Ti3V2Al3 (Immm) by r²SCAN -> Ti 3d orbital occupancy per atom 3.0, normalized first moment of the occupied Ti 3d projected density of states about EF -1.55 eV, V 3d orbital occupancy per atom 3.9, normalized first moment of the occupied V 3d projected density of states about EF -1.26 eV, Al 3p orbital occupancy per atom 2.5, normalized first moment of the occupied Al 3p projected density of states about EF -2.79 eV
CaCuZn (Imm2) by r²SCAN -> Cu 3d orbital occupancy per atom 9.9, normalized first moment of the occupied Cu 3d projected density of states about EF -2.97 eV, Zn 3d orbital occupancy per atom 10, normalized first moment of the occupied Zn 3d projected density of states about EF -7.38 eV
La5Si3P (P6_3/mcm) by r²SCAN -> La 5d orbital occupancy per atom 2.0, La 4f orbital occupancy per atom 0.2, normalized first moment of the occupied La 4f projected density of states about EF -1.21 eV, Si 3p orbital occupancy per atom 3.1, normalized first moment of the occupied Si 3p projected density of states about EF -1.28 eV, P 3p orbital occupancy per atom 3.7
Fe2RuI8 (C2/m) by r2SCAN+U+rVV10 -> Fe 3d orbital occupancy per atom 6.1, occupied Fe 3d band center relative to the valence band maximum -5.76 eV, Ru 4d orbital occupancy per atom 7.2, occupied Ru 4d band center relative to the valence band maximum -1.87 eV, I 5p orbital occupancy per atom 5.3, occupied I 5p band center relative to the valence band maximum -2.60 eV
RbK2Gd(PO4)2 (P-3m1) by r²SCAN -> Gd 4f orbital occupancy per atom 7.1, occupied Gd 4f band center relative to the valence band maximum -2.44 eV, P 3p orbital occupancy per atom 1.1, occupied P 3p band center relative to the valence band maximum -4.74 eV, O 2p orbital occupancy per atom 5.1, occupied O 2p band center relative to the valence band maximum -2.46 eV
La4Ru (I4_1/amd) by r²SCAN -> La 5d orbital occupancy per atom 2.2, normalized first moment of the occupied La 5d projected density of states about EF -1.26 eV, La 4f orbital occupancy per atom 0.1, normalized first moment of the occupied La 4f projected density of states about EF -1.60 eV, Ru 4d orbital occupancy per atom 7.3, normalized first moment of the occupied Ru 4d projected density of states about EF -2.40 eV
Ti3Mn2Si3 (Cmcm) by r²SCAN -> Ti 3d orbital occupancy per atom 3.0, normalized first moment of the occupied Ti 3d projected density of states about EF -1.82 eV, Mn 3d orbital occupancy per atom 5.9, normalized first moment of the occupied Mn 3d projected density of states about EF -2.41 eV, Si 3p orbital occupancy per atom 3.2, normalized first moment of the occupied Si 3p projected density of states about EF -3.60 eV
CrRh2 (P6_3/mmc) by r²SCAN -> Cr 3d orbital occupancy per atom 4.9, normalized first moment of the occupied Cr 3d projected density of states about EF -2.38 eV, Rh 4d orbital occupancy per atom 8.2, normalized first moment of the occupied Rh 4d projected density of states about EF -2.99 eV